Simulation summary

a MgCu2-type YFe$_{2}$(100) slab (outermost layer a half layer of Y, subsurface 2 Fe) was studied in r²SCAN, where its isotropic part of the surface stress tensor (positive for tension) equals 0.8 N/m.

a triclinic C$_{12}$H$_{24}$Br$_{2}$FeN$_{24}$O$_{6}$(1-10) slab (#2) (outermost layer H (out of 3 H), subsurface BrO, 2 H (out of 3 H) and H) was studied in r2SCAN+rVV10, where its isotropic part of the surface stress tensor (positive for tension) equals 0.0 N/m.

Within r2SCAN+rVV10, the (-111) surface of C13H13AgN4O3S (P-1) (ending in H (out of C2H) over O (out of OH), half a plane of C2H2, H (out of OH), 2 C (out of C2H) and H) is found to have an isotropic part of the surface stress tensor (positive for tension) of 0.0 N/m.

a rhombohedral NaErSe$_{2}$(10-11) slab (#166) (outermost layer a half layer of Na, subsurface Se) was studied in r²SCAN (remark: 4f levels left out), where its isotropic part of the surface stress tensor (positive for tension) equals 0.2 N/m.

a tetragonal La$_{2}$MgPd$_{2}$(201) slab (#127) (outermost layer Pd, subsurface La) was studied in r²SCAN, where its isotropic part of the surface stress tensor (positive for tension) equals 0.5 N/m.

The (010) surface of CaZn3F8 (Cm) (ending in CaZn3F8 over CaZn3F8) was studied in r²SCAN, where its isotropic part of the surface stress tensor (positive for tension) equals 0.6 N/m.

a monoclinic MnTiVSe$_{2}$S$_{2}$(010) slab (#8) (outermost layer MnTiVSe$_{2}$S$_{2}$, subsurface MnTiVSe$_{2}$S$_{2}$) was studied in r²SCAN, where its isotropic part of the surface stress tensor (positive for tension) equals 0.3 N/m.

Within r²SCAN, a hexagonal ScFeGe(10-10) slab (#189) (outermost layer Sc, subsurface Ge) is found to have an isotropic part of the surface stress tensor (positive for tension) of 1.0 N/m.